DFT results

- MnFe2Ni in P3m1, No. 156: vdW-DF-cx (remark: doubtful: it includes the strain energy of another functional's geometry) ΔHf 0.27 eV per atom
- RuAsTe in P21/c, No. 14: PET-MAD-S 1.6 (machine-learned potential) ΔHf -0.47 eV per atom
- KPbBi in P63mc, No. 186: PBEsol ΔHf -0.23 eV per atom
- Pd5BiSe2 in I4/mmm: r2SCAN+SOC (remark: doubtful: it includes the strain energy of another functional's geometry) ΔHf -0.24 eV per atom
- OsAl2B2 in P4/mbm, No. 127: RPA@r2SCAN ΔHf -0.24 eV per atom
- NiAs-type BaO: PBEsol ΔHf -2.60 eV per atom [experimental value: BaO (Fm-3m): formation enthalpy = -553.5 kJ/mol, or -2.868 eV/atom]
- MnCo4 in I4/m, No. 87: HSE06 (remark: doubtful: it includes the strain energy of another functional's geometry) ΔHf -0.14 eV per atom
- BaIr2Sn2 in I4/mmm, No. 139: PET-MAD-S 1.6 (machine-learned potential) ΔHf -0.47 eV per atom
- orthorhombic BiFeO3: r²SCAN (remark: not the ground state) ΔHf -1.40 eV per atom
- Mg6In2Ga in Immm, No. 71: MACE-MPA-0 (machine-learned potential) ΔHf -0.07 eV per atom
- NbMo3N4 in P3m1, No. 156: PBEsol ΔHf -0.76 eV per atom
- Sc6PtS2 in P-62m, No. 189: HSE06 ΔHf -1.08 eV per atom
- MgCd2HgSe4 in I-42m, No. 121: HSE06 ΔHf -0.81 eV per atom
- Ti3Mo2Pt in P4/mmm, No. 123: PBEsol ΔHf -0.43 eV per atom
- La2Ni3Pd4 in Fmmm, No. 69: PBEsol ΔHf -0.50 eV per atom
- ordered Ga0.6Al0.4P in C2, No. 5: PET-OMat-S (machine-learned potential) ΔHf -0.50 eV per atom
- Nb4Pt in C2/m: PBEsol ΔHf -0.25 eV per atom
- In2Al3Sb5 in I-4m2: HSE06 ΔHf -0.25 eV per atom
- Fe3Co2 in P4/mmm, No. 123: r²SCAN ΔHf -0.20 eV per atom
- In2GaAl2As5 in Imm2, No. 44: r²SCAN ΔHf -0.48 eV per atom
- Ti3Ru2Cu in P4/mmm, No. 123: r²SCAN ΔHf -0.57 eV per atom
- Zn7S2Te5 in R3m, No. 160: PBEsol ΔHf -0.46 eV per atom
- Au3Zn2Cu6 in C2/m: r²SCAN ΔHf -0.10 eV per atom
- ZnO in I4/m, No. 87: PBEsol ΔHf -1.36 eV per atom [experimental value: ZnO (zincite, P63mc): formation enthalpy = -348.28 kJ/mol, or -1.8048 eV/atom (298 K)]
- HfZrS2Te2 in Cm, No. 8, two-dimensional (2D) nanosheet, 1L: r2SCAN+D3(BJ)-ATM+SOC ΔHf -1.38 eV per atom
- Sn3Ge2SiC2 in Pm, No. 6: vdW-DF2 (remark: doubtful: it includes the strain energy of another functional's geometry) ΔHf 0.68 eV per atom
- ZrNi2Te3 in P21/m, No. 11: SevenNet-l3i5 (machine-learned potential) (remark: doubtful: it includes the strain energy of another functional's geometry) ΔHf -0.56 eV per atom
- BaMg in P4/mmm, No. 123: HSE06 (remark: doubtful: it includes the strain energy of another functional's geometry) ΔHf -0.06 eV per atom
- RuNi4Ga5 in P4/mmm, No. 123: MACE-MPA-0 (machine-learned potential) ΔHf -0.37 eV per atom
- TiV3Ru2Si4 in Amm2, No. 38: r²SCAN ΔHf -0.56 eV per atom
- Al2Si2O7 in C2/m, No. 12: MACE-MPA-0+D3(BJ) (machine-learned potential) ΔHf -3.05 eV per atom [experimental value: Al2Si2O7 (metakaolinite): formation enthalpy = -3341 kJ/mol, or -3.1481 eV/atom (298 K)]
- GePTe3 in P21/m: HSE06 (remark: doubtful: it includes the strain energy of another functional's geometry) ΔHf 0.12 eV per atom